Task: estimate the HSE06 result for InAlPdBa (R3m) (at the lattice parameters of BaPdZnIn).
Answer: calculated band gap 0.00 eV